Computed values

Na3Nd2TmTe6 in C2/m
functional: r²SCAN+rVV10
me* (DOS): 1.2 m0
conduction-band effective DOS at 300 K: 3.4e+19 cm⁻³
ΔE to next CB: 0.25 eV
hole effective mass: 0.57 m0
density-of-states mass md* for holes: 1.1 m0
VB effective density of states at 300 K: 2.7e+19 cm⁻³

InTaO4 in No. 65
functional: DFT-r2SCAN
me* (DOS): 0.81 m0
conduction-band effective DOS at 300 K: 1.8e+19 cm⁻³
ΔE to next CB: 1.61 eV
hole effective mass: 2.1 m0
density-of-states mass md* for holes: 2.0 m0
VB effective density of states at 300 K: 7.1e+19 cm⁻³

FrMnF3 in R-3m
functional: r²SCAN+U
me* (DOS): 0.40 m0
conduction-band effective DOS at 300 K: 6.5e+18 cm⁻³
separation between the lowest conduction band and the next one of the same spin: 0.67 eV
density-of-states mass md* for holes: 33 m0
VB effective density of states at 300 K: 4.7e+21 cm⁻³
valence-band separation Ev1 − Ev2 within the VBM spin channel: 0.00 eV

Rb2PbP2O7 in No. 15
functional: DFT-r2SCAN
me* (DOS): 1.4 m0
conduction-band effective DOS at 300 K: 4.4e+19 cm⁻³
ΔE to next CB: 0.03 eV
hole effective mass: 2.9 m0
density-of-states mass md* for holes: 2.9 m0
VB effective density of states at 300 K: 1.2e+20 cm⁻³

GdNiB5O10 in No. 14
functional: r²SCAN+U
me* (DOS): 15 m0
conduction-band effective DOS at 300 K: 1.4e+21 cm⁻³
separation between the lowest conduction band and the next one of the same spin: 0.00 eV
energy separation to the opposite-spin conduction band minimum: 0.71 eV
hole effective mass: 10 m0
density-of-states mass md* for holes: 8.3 m0

Li4Sc3NpSe8 in No. 166
functional: DFT-r2SCAN
me* (DOS): 1.1 m0
conduction-band effective DOS at 300 K: 2.9e+19 cm⁻³
separation between the lowest conduction band and the next one of the same spin: 0.00 eV
hole effective mass: 0.99 m0
density-of-states mass md* for holes: 2.8 m0
VB effective density of states at 300 K: 1.2e+20 cm⁻³

CuP3O9 in No. 9
functional: DFT-r2SCAN
me* (DOS): 7.5 m0
conduction-band effective DOS at 300 K: 5.1e+20 cm⁻³
separation between the lowest conduction band and the next one of the same spin: 0.00 eV
hole effective mass: 3.7 m0
density-of-states mass md* for holes: 2.8 m0
VB effective density of states at 300 K: 1.2e+20 cm⁻³

CuPuSnS3 in No. 11
functional: DFT-r2SCAN
me* (DOS): 3.8 m0
conduction-band effective DOS at 300 K: 1.9e+20 cm⁻³
separation between the lowest conduction band and the next one of the same spin: 0.00 eV
energy separation to the opposite-spin conduction band minimum: 0.75 eV
hole effective mass: 3.9 m0
density-of-states mass md* for holes: 2.2 m0

BaSrMgSbAs in No. 36
functional: r²SCAN+rVV10
me* (DOS): 0.54 m0
conduction-band effective DOS at 300 K: 1e+19 cm⁻³
ΔE to next CB: 0.66 eV
hole effective mass: 0.73 m0
density-of-states mass md* for holes: 1.0 m0
VB effective density of states at 300 K: 2.5e+19 cm⁻³

K2Be(C2O4)2 in No. 62
functional: DFT-r2SCAN
me* (DOS): 9.6 m0
conduction-band effective DOS at 300 K: 7.4e+20 cm⁻³
ΔE to next CB: 0.00 eV
hole effective mass: 14 m0
density-of-states mass md* for holes: 14 m0
VB effective density of states at 300 K: 1.3e+21 cm⁻³

BaPbHgO2Br2 in No. 8
functional: r²SCAN+rVV10
me* (DOS): 0.97 m0
conduction-band effective DOS at 300 K: 2.4e+19 cm⁻³
ΔE to next CB: 0.92 eV
hole effective mass: 2.7 m0
density-of-states mass md* for holes: 6.8 m0
VB effective density of states at 300 K: 4.5e+20 cm⁻³

M′-NdTaO4
functional: DFT-r2SCAN
me* (DOS): 2.5 m0
conduction-band effective DOS at 300 K: 9.6e+19 cm⁻³
ΔE to next CB: 0.18 eV
hole effective mass: 2.1 m0
density-of-states mass md* for holes: 2.2 m0
VB effective density of states at 300 K: 8.1e+19 cm⁻³

SrC2O2N2 in No. 161
functional: DFT-r2SCAN
me* (DOS): 7.3 m0
conduction-band effective DOS at 300 K: 5e+20 cm⁻³
ΔE to next CB: 0.00 eV
hole effective mass: 4.3 m0
density-of-states mass md* for holes: 14 m0
VB effective density of states at 300 K: 1.3e+21 cm⁻³

K4Sc3GaO8 in No. 166
functional: DFT-r2SCAN
me* (DOS): 0.54 m0
conduction-band effective DOS at 300 K: 9.9e+18 cm⁻³
ΔE to next CB: 0.43 eV
hole effective mass: 2.0 m0
density-of-states mass md* for holes: 4.2 m0
VB effective density of states at 300 K: 2.1e+20 cm⁻³

SrCa(CO3)2 in No. 15
functional: DFT-r2SCAN
me* (DOS): 3.2 m0
conduction-band effective DOS at 300 K: 1.4e+20 cm⁻³
ΔE to next CB: 0.28 eV
hole effective mass: 2.5 m0
density-of-states mass md* for holes: 3.5 m0
VB effective density of states at 300 K: 1.7e+20 cm⁻³

CsKNi(CN)4 in C2/c
functional: DFT-r2SCAN
me* (DOS): 7.9 m0
conduction-band effective DOS at 300 K: 5.5e+20 cm⁻³
ΔE to next CB: 0.00 eV
hole effective mass: 14 m0
density-of-states mass md* for holes: 16 m0
VB effective density of states at 300 K: 1.6e+21 cm⁻³

Y2MgRhO6 in No. 14
functional: DFT-r2SCAN
me* (DOS): 12 m0
conduction-band effective DOS at 300 K: 1e+21 cm⁻³
separation between the lowest conduction band and the next one of the same spin: 0.00 eV
hole effective mass: 6.5 m0
density-of-states mass md* for holes: 8.8 m0
VB effective density of states at 300 K: 6.6e+20 cm⁻³

Cs3ZnH5 in I4/mcm
functional: DFT-r2SCAN
me* (DOS): 1.6 m0
conduction-band effective DOS at 300 K: 4.9e+19 cm⁻³
ΔE to next CB: 0.00 eV
hole effective mass: 0.84 m0
density-of-states mass md* for holes: 0.81 m0
VB effective density of states at 300 K: 1.8e+19 cm⁻³

TlPb3Br7 in C2/m
functional: r²SCAN+rVV10
me* (DOS): 1.1 m0
conduction-band effective DOS at 300 K: 2.9e+19 cm⁻³
ΔE to next CB: 0.32 eV
hole effective mass: 1.2 m0
density-of-states mass md* for holes: 3.4 m0
VB effective density of states at 300 K: 1.6e+20 cm⁻³

C6H7ClN2O3 in No. 14
functional: r²SCAN+rVV10
me* (DOS): 14 m0
conduction-band effective DOS at 300 K: 1.3e+21 cm⁻³
ΔE to next CB: 0.00 eV
hole effective mass: 27 m0
density-of-states mass md* for holes: 19 m0
VB effective density of states at 300 K: 2.1e+21 cm⁻³

LaCuZr2N4 in No. 63
functional: DFT-r2SCAN
me* (DOS): 2.5 m0
conduction-band effective DOS at 300 K: 9.7e+19 cm⁻³
ΔE to next CB: 0.00 eV
hole effective mass: 0.84 m0
density-of-states mass md* for holes: 1.1 m0
VB effective density of states at 300 K: 3e+19 cm⁻³

Cs2TeI4Br2 in No. 139
functional: r²SCAN+rVV10
me* (DOS): 0.84 m0
conduction-band effective DOS at 300 K: 1.9e+19 cm⁻³
ΔE to next CB: 1.20 eV
hole effective mass: 1.1 m0
density-of-states mass md* for holes: 3.1 m0
VB effective density of states at 300 K: 1.4e+20 cm⁻³

BiMgTaO5 in No. 14
functional: DFT-r2SCAN
me* (DOS): 2.0 m0
conduction-band effective DOS at 300 K: 7.2e+19 cm⁻³
ΔE to next CB: 0.25 eV
hole effective mass: 2.9 m0
density-of-states mass md* for holes: 6.1 m0
VB effective density of states at 300 K: 3.8e+20 cm⁻³

Rb2LiRhF6 in No. 225
functional: DFT-r2SCAN
me* (DOS): 6.3 m0
conduction-band effective DOS at 300 K: 3.9e+20 cm⁻³
ΔE to next CB: 0.26 eV
hole effective mass: 9.2 m0
density-of-states mass md* for holes: 28 m0
VB effective density of states at 300 K: 3.8e+21 cm⁻³

Rb3NaAu2Bi2 in No. 6
functional: r²SCAN+rVV10
me* (DOS): 0.32 m0
conduction-band effective DOS at 300 K: 4.6e+18 cm⁻³
ΔE to next CB: 0.59 eV
hole effective mass: 1.6 m0
density-of-states mass md* for holes: 5.7 m0
VB effective density of states at 300 K: 3.4e+20 cm⁻³

K2PtNp3O12 in No. 166
functional: DFT-r2SCAN
me* (DOS): 1.9 m0
conduction-band effective DOS at 300 K: 6.7e+19 cm⁻³
separation between the lowest conduction band and the next one of the same spin: 0.08 eV
energy separation to the opposite-spin conduction band minimum: 0.07 eV
hole effective mass: 2.2 m0
density-of-states mass md* for holes: 1.6 m0

Mg14MnVO16 in No. 123
functional: r²SCAN+U
me* (DOS): 0.37 m0
conduction-band effective DOS at 300 K: 5.6e+18 cm⁻³
separation between the lowest conduction band and the next one of the same spin: 1.05 eV
density-of-states mass md* for holes: 29 m0
VB effective density of states at 300 K: 3.9e+21 cm⁻³
valence-band separation Ev1 − Ev2 within the VBM spin channel: 0.00 eV

NaSrAsO4 in No. 62
functional: DFT-r2SCAN
me* (DOS): 0.48 m0
conduction-band effective DOS at 300 K: 8.4e+18 cm⁻³
ΔE to next CB: 1.00 eV
hole effective mass: 7.2 m0
density-of-states mass md* for holes: 11 m0
VB effective density of states at 300 K: 8.9e+20 cm⁻³

Ag2HfF6 in C2/c
functional: DFT-r2SCAN
me* (DOS): 0.56 m0
conduction-band effective DOS at 300 K: 1e+19 cm⁻³
ΔE to next CB: 2.36 eV
hole effective mass: 8.3 m0
density-of-states mass md* for holes: 12 m0
VB effective density of states at 300 K: 1e+21 cm⁻³

K2Co3Se4 in Fmmm
functional: DFT-r2SCAN
me* (DOS): 2.9 m0
conduction-band effective DOS at 300 K: 1.2e+20 cm⁻³
separation between the lowest conduction band and the next one of the same spin: 0.19 eV
hole effective mass: 6.8 m0
density-of-states mass md* for holes: 11 m0
VB effective density of states at 300 K: 9.3e+20 cm⁻³

C10H16AgF6N4P in No. 15
functional: r²SCAN+rVV10
me* (DOS): 3.6 m0
conduction-band effective DOS at 300 K: 1.7e+20 cm⁻³
ΔE to next CB: 1.35 eV
hole effective mass: 1.2 m0
density-of-states mass md* for holes: 3.7 m0
VB effective density of states at 300 K: 1.8e+20 cm⁻³

SrAg2MgCl6 in No. 146
functional: r²SCAN+rVV10
me* (DOS): 0.39 m0
conduction-band effective DOS at 300 K: 6.2e+18 cm⁻³
ΔE to next CB: 2.27 eV
hole effective mass: 3.0 m0
density-of-states mass md* for holes: 11 m0
VB effective density of states at 300 K: 9.4e+20 cm⁻³